a neutral Mo atom interacting with a neutral Cs atom in vacuum (lowest electronic state found, head-on collision, by centre-of-mass energy) was studied in scalar-relativistic ωB97M-V (remark: not checked against measurements), where its distance of closest approach (at 1000 eV) equals 0.714 Å and its distance of closest approach (at 3000 eV) equals 0.513 Å.
an isolated pair of neutral Sr and Hf atoms (lowest electronic state found, head-on collision, by centre-of-mass energy) was studied in scalar-relativistic PBE0 (remark: not checked against measurements; lacks spin-orbit coupling, which matters here), where its distance of closest approach (at 1 eV) equals 2.398 Å, its distance of closest approach (at 3 eV) equals 2.097 Å, its distance of closest approach (at 10 eV) equals 1.777 Å, its distance of closest approach (at 30 eV) equals 1.490 Å and its distance of closest approach (at 100 eV) equals 1.189 Å.
a neutral Sr atom interacting with a neutral Hg atom in vacuum (lowest electronic state found, head-on collision, by centre-of-mass energy) was studied in scalar-relativistic CCSD(T) (remark: not checked against measurements), where its distance of closest approach (at 1000 eV) equals 0.725 Å and its distance of closest approach (at 3000 eV) equals 0.526 Å.
Within scalar-relativistic Hartree-Fock, an isolated pair of neutral He and Sc atoms (lowest electronic state found, head-on collision, by centre-of-mass energy) (remark: not checked against measurements) is found to have a distance of closest approach (at 1000 eV) of 0.2068 Å and a distance of closest approach (at 3000 eV) of 0.1055 Å.
Within scalar-relativistic ωB97M-V, a neutral Cl atom interacting with a neutral Nb atom in vacuum (lowest electronic state found, head-on collision, by centre-of-mass energy) (remark: not checked against measurements) is found to have a distance of closest approach (at 1000 eV) of 0.544 Å and a distance of closest approach (at 3000 eV) of 0.3717 Å.
a neutral Mg atom interacting with a neutral Rb atom in vacuum (lowest electronic state found, head-on collision, by centre-of-mass energy) was studied in scalar-relativistic MP2 (remark: not checked against measurements), where its distance of closest approach (at 1 eV) equals 2.758 Å, its distance of closest approach (at 3 eV) equals 2.251 Å, its distance of closest approach (at 10 eV) equals 1.708 Å, its distance of closest approach (at 30 eV) equals 1.345 Å, its distance of closest approach (at 100 eV) equals 0.985 Å and its distance of closest approach (at 300 eV) equals 0.714 Å.
Within scalar-relativistic LDA, a neutral H atom interacting with a neutral Hf atom in vacuum (lowest electronic state found, head-on collision, by centre-of-mass energy) (remark: not checked against measurements) is found to have a distance of closest approach (at 300 eV) of 0.3648 Å, a distance of closest approach (at 1000 eV) of 0.2211 Å and a distance of closest approach (at 3000 eV) of 0.1273 Å.
a neutral Cl atom interacting with a neutral Ni atom in vacuum (lowest electronic state found, head-on collision, by centre-of-mass energy) was studied in scalar-relativistic r2SCAN (remark: not checked against measurements), where its distance of closest approach (at 1000 eV) equals 0.484 Å and its distance of closest approach (at 3000 eV) equals 0.3245 Å.
a neutral Pd atom interacting with a neutral Lu atom in vacuum (lowest electronic state found, head-on collision, by centre-of-mass energy) was studied in scalar-relativistic Hartree-Fock (remark: not checked against measurements), where its distance of closest approach (at 1 eV) equals 1.933 Å, its distance of closest approach (at 3 eV) equals 1.821 Å, its distance of closest approach (at 10 eV) equals 1.631 Å, its distance of closest approach (at 30 eV) equals 1.417 Å, its distance of closest approach (at 100 eV) equals 1.164 Å and its distance of closest approach (at 300 eV) equals 0.940 Å.
a neutral Tc atom interacting with a neutral Ru atom in vacuum (lowest electronic state found, head-on collision, by centre-of-mass energy) was studied in scalar-relativistic LDA (remark: not checked against measurements), where its distance of closest approach (at 1000 eV) equals 0.681 Å and its distance of closest approach (at 3000 eV) equals 0.4836 Å.
a neutral Cd atom interacting with a neutral Hf atom in vacuum (lowest electronic state found, head-on collision, by centre-of-mass energy) was studied in scalar-relativistic MP2 (remark: not checked against measurements), where its distance of closest approach (at 300 eV) equals 0.962 Å.
a neutral Ga atom interacting with a neutral As atom in vacuum (lowest electronic state found, head-on collision, by centre-of-mass energy) was studied in scalar-relativistic Hartree-Fock (remark: not checked against measurements), where its distance of closest approach (at 1000 eV) equals 0.582 Å and its distance of closest approach (at 3000 eV) equals 0.4047 Å.